Simulation summary

At the r²SCAN+D3(BJ) level, SSe₅SnTi₂ (Cm) shows a formation energy of -0.99 eV/atom.